DFT results

Within PBEsol + non-self-consistent spin-orbit coupling on rescaled r²SCAN geometries, a suspended (001)-oriented film, 2.85 nm in thickness, of tetragonal TaP (No. 109) (20 atomic planes, different top and bottom terminations (top: Ta), 300 K, current flow in the better-conducting in-plane ⟨100⟩ direction) (remark: not checked against measurements; functionals differ widely on its moments) is found to have a width-normalised Sharvin conductance GSh/W of 11.4 G₀/nm, a ballistic conductance normalised to cross-sectional area of 0.312 ×10¹⁵ S/m², a Sharvin conductance per unit area relative to the bulk value of 8.72 and a σ/σ_bulk (same constant τ) of 7.43.

Within PBE0-D3(BJ)//ωB97X-D3(BJ), the gas-phase dissociation Ti(vinyl)(NMe2)3 → Ti(NMe2)3 + C2H3 (remark: not checked against measurements) is found to have a bond dissociation energy D_0 of 3.07 eV.

Within r2SCAN meta-GGA, F on O's site next to In on Hf's site in monoclinic HfO2 (P21/c) (charge -2, on the O site with 3 Hf at 2.04 to 2.14 Å, atom: F with 3 Hf at 2.09 to 2.51 Å and 5 O at 2.25 to 2.54 Å, part of the defect) is found to have a ground-state q_Bader(F) of -0.82 e.

The band of the O-H stretch of hydrogen-bonded OH bonded to Mo (one mode per cell) at the reacting site after the step O-MoO2Cl* + H2O → O-MoO2(OH)* + HCl (earlier: MoO2Cl2 binds at O-H and loses Cl as HCl) on a-InGaZnO4 (6.9 OH/nm²) (A_cell = 1.2 nm²) was studied in GGA-PBEsol (remark: one small patch, and a learned potential made the glass; the product may have lower forms), where its mean internuclear distance r of the bonds taking part in the stretch equals 1.173 Å.

An O atom (neighbours Zn at 1.94 Å (which has 4 O), Zn at 2.01 Å (4 O), Zn at 2.06 Å (4 O), In at 2.17 Å (6 O)) in amorphous mixed oxide of indium, gallium and zinc in the atomic proportions 1:3:2 (non-defective cell, melt-quench realization 8, spectrum broadened by 1 eV, photon energies calibrated using the experimental ZnO peak) was studied in r²SCAN with half a core hole (remark: such values missed their lab check; a learned potential made the glass), where its onset energy of the oxygen K-edge NEXAFS spectrum at the 0.25 Mb level equals 532.02 eV, its normalized first moment of the O K-edge XAS spectrum over 528–548 eV equals 538.64 eV, its photon energy of the 1st of 3 absorption maxima at the oxygen K edge equals 533.7 eV, its O K-edge absorption peak energy (2nd of 3 peaks) equals 535.2 eV and its E_peak (O K-edge absorption, peak 3 of 3) equals 538.6 eV.

A C_O-Si_Al pair in alpha-Al2O3 (No. 167) (charge +2, spin 1/2, about C1 symmetry, nucleus: Si with 5 O at 1.78 to 1.92 Å and 1 C at 1.87 Å, part of the defect, 1.87 Å from the atom with the most spin) was studied in r²SCAN on HSE06 geometries (remark: the isotropic part lacks core polarization), where its isotropic HFCC of ²⁹Si equals 43.2 MHz and its ²⁹Si anisotropic HFCC A_aniso (A∥ = A_iso + 2A_aniso) equals 0.90 MHz.

the reaction CHOH* → COH* + H* on Al/Cu-terminated θ-CuAl2(101) was studied in rev-vdW-DF2, where its stretched C-H bond length in the TS geometry (bond breaking) equals 1.82 Å, its abs(ν_imag) at the TS, rigid slab equals 517 cm⁻¹, its transition-state net Bader charge of the adsorbate equals -1.38 e and its ZPE(TS) − ZPE(reactant state) equals -0.15 eV.

Within HSE06 hybrid DFT, Sb on Si's site next to Sb on Si's site in diamond cubic Si (Fd-3m) (net spin 0 μB at charge +2 and 1 μB at charge +1) (remark: the pair isn't bound at some charges; depends on the cell's size) is found to have a (+2/+1) double donor level above the valence band of 0.89 eV and a (+2/+1) double donor level below the conduction band of 0.24 eV.

Within r2SCAN meta-GGA, an O atom (bonded to 2 In, 1 Ga and 1 Zn; 2.50 Å from the defect) at interstitial H (charge -1; as H on metal; nearest metals Ga at 1.7 Å, Ga at 1.9 Å, Ga at 2.8 Å, Ga at 2.9 Å and In at 3.3 Å) in amorphous mixed oxide of indium, gallium and zinc in the atomic proportions 3:2:1 (remark: such values missed their lab check; a learned potential made the glass; usually not the lowest form at this charge) is found to have a ¹⁷O C_Q of -2.06 MHz and a quadrupolar asymmetry parameter ηQ of 0.86.

the reactant complex of the gas-phase protolysis TaH3Cp2 + HCl → TaH3CpCl + CpH (singlet state) was studied in r²SCAN-D4//ωB97X-D3(BJ) (remark: not checked against measurements), where its ΔH(298 K) relative to separated reactants equals -33.8 kJ mol⁻¹.

an arsenic dangling bond with three Ga neighbours plus an added F atom, near the interface of a HfO2 on GaAs(110) stack (d = 1.1 Å from interface 2 into GaAs, lower GaAs(110)/HfO2 interface) was studied in HISS (remark: one site in one model; the site was built around H, so may be tight; a lower structure may be missing; the passivant doesn't stay bonded at the defect; the defect moves or rebonds away from this site; its depth differs with its charge; not checked against measurements), where its passivation energy referenced to molecular F2 (negative = exothermic, EF at mid-gap of GaAs) equals -4.51 eV and its passivation energy E_pass (HF in, 1/2 H2 out, negative = exothermic) at midgap Fermi level of GaAs equals -1.47 eV.

the reactant complex (RC) for the insertion reaction WBr5 + SiHCl → W(SiHBrCl)Br4 in the gas phase (multiplicity = 2) was studied in r²SCAN-D4//ωB97X-D3(BJ) (remark: not checked against measurements; strong spin-orbit coupling is left out), where its ΔH(298 K) relative to separated reactants equals -123.8 kJ mol⁻¹.

The reaction Sn* + 4 F* + 2 HBr(g) → Sn vacancy + SnF2Br2(g) + 2 HF(g) at a top Sn atom (originally bonded to 6 F) on SnF4(001) slab (A = 1.65 nm² per surface cell) was studied in ωB97M-V//r²SCAN+rVV10 (remark: r2SCAN+rVV10 missed its lab check on which materials etch), where its overall reaction energy, normalised to the number of atoms removed equals 3.09 eV.

The etch step (*O)2SiF2 + HF(g) + NH3(g) → (*O)SiF3 + *OH + NH3(g) (HF breaking the Si-O back bond, with NH3 as the proton's relay; once the site has reacted with 1 HF) on α-SiO2 (quartz) (10-10) with 7.6 vicinal Si–OH per nm² (1.31 nm² slab model) was studied in r²SCAN+rVV10 (remark: not checked against measurements; a proton is already shared or passed in the adsorbed state), where its ΔE_ads of the co-adsorbed reactant pair (negative if favorable) equals -1.79 eV.

Within LAK on r²SCAN geometries, a Zn atom (bonded to 4 O; 2.92 Å from the defect) at interstitial H (charge -1; as a hydroxyl; nearest metals Zn at 2.5 Å, Zn at 2.6 Å, Zn at 2.7 Å, Zn at 2.7 Å and In at 2.9 Å) in amorphous indium zinc oxide with an atomic In:Zn ratio of 1:3 (remark: such values missed their lab check; a learned potential made the glass; it may ionize in a larger cell; metals trap two of the electrons, and in HSE06 such forms are almost never as stable as charge +1; includes a lasting rearrangement of the glass; the sign means little, as η is near 1) is found to have a C_Q(⁶⁷Zn) of 22.9 MHz.

Within HSE06 hybrid DFT, Bi_La in hexagonal La2O3 (No. 164) (charge +1, spin 1/2, about C3v symmetry, nucleus: La with 7 O at 2.38 to 2.75 Å, 5.32 Å from the atom with the most spin, mean of 3 alike) (remark: this charge is never the stable one; the isotropic part lacks core polarization) is found to have a smallest-magnitude principal value of the ¹³⁹La hyperfine tensor of 4.74 MHz, an intermediate-magnitude principal value of the ¹³⁹La hyperfine tensor of 4.77 MHz and a ¹³⁹La A-tensor principal component (largest in magnitude) of 14.6 MHz.